Simulation summary

At the r2SCAN+rVV10 level, TiSe$_{5}$ in Cmcm shows an E$_{exfol}$ of 17.6 meV/Å^2, an energy cost per atom of exfoliating a layer of 64 meV per atom, a monolayer work function of 4.79 eV, a layer thickness between outermost atomic planes of 4.87 angstrom and an interlayer d-spacing of the bulk of 6.73 angstrom.
At the r2SCAN+rVV10 level, C34H18O20Sr5 in P-1 shows an E$_{exfol}$ of 13.6 meV/Å^2, an energy cost per atom of exfoliating a layer of 12 meV per atom, a monolayer IP of 5.83 eV and an electron affinity of an isolated layer of 1.91 eV.
According to r2SCAN+rVV10, Co3IrSe8 in C2/m has an E$_{exfol}$ of 38.8 meV/Å^2, an energy cost per atom of exfoliating a layer of 138 meV per atom, an interlayer binding energy without relaxation of the isolated layer of 47.4 meV/Å^2, a monolayer work function of 5.63 eV and a layer thickness between outermost atomic planes of 2.78 angstrom.
According to r2SCAN+rVV10, VTe$_{3}$ in Cmcm has an E$_{exfol}$ of 26.4 meV/Å^2, an energy cost per atom of exfoliating a layer of 99 meV per atom, a monolayer density of states at the Fermi level of 0.34 per eV per atom, a monolayer work function of 4.98 eV and a layer thickness between outermost atomic planes of 4.30 angstrom.
According to r2SCAN+rVV10, TlCaSCl in R3m has an E$_{exfol}$ of 20.8 meV/Å^2, an energy cost per atom of exfoliating a layer of 74 meV per atom, an interlayer binding energy without relaxation of the isolated layer of 26.4 meV/Å^2 and an electrostatic potential step across the monolayer of 1.82 eV.
At the r2SCAN+rVV10 level, NiHfTe in Cmcm shows an E$_{exfol}$ of 25.4 meV/Å^2, an energy cost per atom of exfoliating a layer of 56 meV per atom, a monolayer density of states at the Fermi level of 0.48 per eV per atom, a monolayer work function of 4.34 eV and a layer thickness between outermost atomic planes of 6.33 angstrom.
According to r2SCAN+rVV10, Sr$_{2}$PdAl in R3m has an E$_{exfol}$ of 41.3 meV/Å^2, an energy cost per atom of exfoliating a layer of 171 meV per atom, a monolayer density of states at the Fermi level of 0.78 per eV per atom, a monolayer work function of 2.82 eV and a net magnetic moment of the monolayer of 0.14 μB per formula unit.
According to r2SCAN+U+rVV10, TlMnGe$_{2}$Cl$_{8}$ in P$\bar{1}$ has an E$_{exfol}$ of 14.0 meV/Å^2, an energy cost per atom of exfoliating a layer of 55 meV per atom and a monolayer IP of 6.91 eV.
According to r2SCAN+rVV10, LiTlCl$_{4}$ in C2/m has an E$_{exfol}$ of 11.3 meV/Å^2, an energy cost per atom of exfoliating a layer of 46 meV per atom, a monolayer IP of 8.45 eV and an electron affinity of an isolated layer of 5.63 eV.
At the r2SCAN+rVV10 level, YInTeS in R3m shows an E$_{exfol}$ of 25.5 meV/Å^2, an energy cost per atom of exfoliating a layer of 97 meV per atom, an interlayer binding energy without relaxation of the isolated layer of 30.8 meV/Å^2 and an exfoliation energy relative to a lower-energy bulk stacking of 25.8 meV/Å^2.
According to r2SCAN+rVV10, Co2SeS3 in P-3m1 has an E$_{exfol}$ of 40.6 meV/Å^2, an energy cost per atom of exfoliating a layer of 130 meV per atom, an interlayer binding energy without relaxation of the isolated layer of 51.9 meV/Å^2, a monolayer density of states at the Fermi level of 0.65 per eV per atom and a monolayer work function of 6.05 eV.
According to r2SCAN+rVV10, Ca$_{2}$Bi$_{2}$Se$_{5}$ in P$\bar{3}$m1 has an E$_{exfol}$ of 18.0 meV/Å^2, an energy cost per atom of exfoliating a layer of 30 meV per atom and a monolayer IP of 6.33 eV.
At the r2SCAN+rVV10 level, InBr$_{3}$ in C2/m shows an E$_{exfol}$ of 11.6 meV/Å^2, an energy cost per atom of exfoliating a layer of 57 meV per atom, a monolayer IP of 7.63 eV and an electron affinity of an isolated layer of 4.04 eV.
According to r2SCAN+rVV10, SrZnSbBr in R$\bar{3}$m has an E$_{exfol}$ of 12.0 meV/Å^2, an energy cost per atom of exfoliating a layer of 26 meV per atom, a monolayer IP of 4.75 eV and an electron affinity of an isolated layer of 4.40 eV.
At the r2SCAN+rVV10 level, YBr$_{2}$Cl in C2/m shows an E$_{exfol}$ of 9.2 meV/Å^2, an energy cost per atom of exfoliating a layer of 49 meV per atom, an exfoliation energy relative to a lower-energy bulk stacking of 9.5 meV/Å^2 and a monolayer IP of 7.96 eV.
According to r2SCAN+rVV10, BaSr$_{3}$Ir$_{2}$ in C2/m has an E$_{exfol}$ of 48.3 meV/Å^2, an energy cost per atom of exfoliating a layer of 224 meV per atom, a monolayer density of states at the Fermi level of 0.57 per eV per atom, a monolayer work function of 2.85 eV and a net magnetic moment of the monolayer of 0.76 μB per formula unit.
According to r2SCAN+rVV10, Nb$_{2}$PtSe$_{2}$S$_{4}$ in C2/m has an E$_{exfol}$ of 22.2 meV/Å^2, an energy cost per atom of exfoliating a layer of 75 meV per atom, a monolayer density of states at the Fermi level of 0.17 per eV per atom, an energy overlap between the valence and conduction bands of a single layer of 0.53 eV and a monolayer work function of 5.45 eV.
According to r2SCAN+rVV10, C18H10N4O4Zn in P-1 has an E$_{exfol}$ of 32.1 meV/Å^2, an energy cost per atom of exfoliating a layer of 24 meV per atom, a monolayer IP of 4.60 eV and an electron affinity of an isolated layer of 2.44 eV.
According to r2SCAN+rVV10, Ca$_{2}$(O$_{2}$)Cl$_{2}$ in C2/m has an E$_{exfol}$ of 12.3 meV/Å^2, an energy cost per atom of exfoliating a layer of 28 meV per atom, a monolayer IP of 7.71 eV and an electron affinity of an isolated layer of 4.23 eV.
According to r2SCAN+rVV10, Sb in Cmce has an E$_{exfol}$ of 29.2 meV/Å^2, an energy cost per atom of exfoliating a layer of 151 meV per atom and a monolayer IP of 4.10 eV.
At the r2SCAN+rVV10 level, CuP15 in P-1 shows an E$_{exfol}$ of 24.7 meV/Å^2, an energy cost per atom of exfoliating a layer of 46 meV per atom, a monolayer IP of 5.60 eV and an electron affinity of an isolated layer of 3.99 eV.
At the r2SCAN+rVV10 level, NaC$_{6}$O$_{2}$Br$_{4}$ in P2$_{1}$/c shows an E$_{exfol}$ of 15.3 meV/Å^2, an energy cost per atom of exfoliating a layer of 35 meV per atom, a monolayer IP of 5.20 eV and an electron affinity of an isolated layer of 4.59 eV.
According to r2SCAN+rVV10, Ba$_{4}$IrPt in C2/c has an E$_{exfol}$ of 32.0 meV/Å^2, an energy cost per atom of exfoliating a layer of 151 meV per atom, a monolayer density of states at the Fermi level of 0.68 per eV per atom, a monolayer work function of 2.45 eV and a layer thickness between outermost atomic planes of 6.68 angstrom.
At the r2SCAN+rVV10 level, TlIrOCl$_{4}$ in C2/m shows an E$_{exfol}$ of 18.4 meV/Å^2, an energy cost per atom of exfoliating a layer of 71 meV per atom, a monolayer density of states at the Fermi level of 0.73 per eV per atom, a monolayer work function of 6.88 eV and a layer thickness between outermost atomic planes of 3.31 angstrom.